reaction Ru(CH2CHCH2)2(cod)* → Ru(CH2CHCH2)(CH2CHCH)(cod)* + H* on Ru(0001), cod: 1,5-cyclooctadiene by harmonic transition-state theory on optB88-vdW//rev-vdW-DF2 (remark: the same calculation in rev-vdW-DF2 missed its lab check on barriers; it probably has a faster way to split) => log10 of the forward rate constant in s⁻¹ at 200 °C 11.3, log10 of the forward rate constant in s⁻¹ at 300 °C 11.6, log10 of the forward rate constant in s⁻¹ at 400 °C 11.8, lg(k_rev/s⁻¹) at 300 °C, site-normalised, unit coverages -10.0, log10 γ at 300 °C, γ = reaction probability per gas-surface collision 0.0